Within RPBE on rescaled r2SCAN geometries, an excess carbon atom in a-Ti35Si22N43 (one amorphous cell, bottleneck saddle of the minimum-barrier percolation path, Si 1.77 Å, Ti 1.94 Å, Ti 1.98 Å nearby, zero-point energy excluded) (remark: not checked against measurements; for H in metallic glasses such barriers are mostly above the measured ones; a learned potential made the glass) is found to have an activation energy of permeation (per atom, from diamond) of 2.76 eV.

Within r2SCAN, an O atom (bonded to 3 In and 1 Zn; 2.77 Å from the defect) at interstitial H (charge -1; as H on metal; nearest metals Zn at 1.8 Å, In at 1.9 Å, In at 2.9 Å, In at 3.3 Å and In at 3.4 Å) in amorphous In-Ga-Zn oxide (In:Ga:Zn = 10:1:1) (remark: such values missed their lab check; a learned potential made the glass; the structure isn't a minimum in HSE06; usually not the lowest form at this charge; the sign means little, as η is near 1) is found to have a quadrupole coupling C_Q of ¹⁷O of -1.91 MHz and a field-gradient asymmetry η of 0.93.

Within r2SCAN on r2SCAN+rVV10 geometries, an O atom (in a molecule with no bond to the surface; bonded to C; accepting 2 H bonds from O) of intact adsorbed benzaldehyde on hydroxylated α-Al2O3(0001) (15.3 bridging OH/nm²) (surface coverage 0.73 nm⁻²) is found to have a Bader charge of O (ground state) of -1.18 e.

Within optB88-vdW on rev-vdW-DF2 geometries, an ordered monolayer of the thiol C12H10S (R-SH → RS* + H*, R = biphenyl-4-yl, H* on a surface anion) on adsorbate-free anatase TiO2(101) (grafting density 5.17 molecules/nm², 2 per simulation cell) (remark: this kind of calculation missed its lab check; such changes were mostly too negative; protons moved, so the layer isn't quite the equation's product) is found to have a change in work function on coating (the step in the vacuum level, with no band bending) of -1.31 eV.

Within rev-vdW-DF2, an ordered monolayer of the phosphonic acid C6H7O3P (R-PO(OH)2 → RPO3* + H2, R = phenyl) on clean platinum (111) surface (grafting density 3.75 molecules/nm², 1 per simulation cell) (remark: not checked against measurements) is found to have a reaction energy per molecule (from the uncoated surface and the gas, negative if favourable) of -0.14 eV, a reaction energy per area (from the uncoated surface and the gas, negative if favourable) of -0.5 eV/nm² and a work function of the uncoated surface of 5.99 eV.

CF3C(O)CC(CF3)O adsorbed on the Al/Cu-terminated (101) surface of θ-CuAl2 was studied in r2SCAN+rVV10//rev-vdW-DF2 (remark: the same calculation in rev-vdW-DF2 missed its lab check), where its formation energy (against H2O(g), CH4(g), HF(g) and H2(g)) equals 8.71 eV.

InGaZnO4 (R3m) with Nb on 4% of the Ga sites (4.9×10²⁰ cm⁻³) (crystal with Ga and Zn in separate layers, periodic array of neutral dopants, at the undoped r2SCAN lattice, site symmetry m, no spin-orbit coupling) was studied in r2SCAN (remark: the same calculation in HSE06 missed its lab check; the Fermi level is uncertain), where its Fermi level above the valence band edge equals 2.865 eV and its rise of the absorption edge equals 1.122 eV.

Within PBEsol on HSE06 geometries, a W interstitial in wurtzite gallium(III) nitride (charge +2, spin 1, about Cs symmetry, nucleus: N with 4 Ga at 1.99 to 2.00 Å and 1 W at 2.54 Å, 2.54 Å from the atom with the most spin) is found to have an isotropic ¹⁴N hyperfine coupling a of 16.4 MHz, an axial ¹⁴N hyperfine coupling b (A∥ = a + 2b) of 1.01 MHz, a quadrupole coupling eQVzz/h of ¹⁴N of 0.29 MHz and a net spin on the atom (in its Voronoi cell) of 0.077 electrons.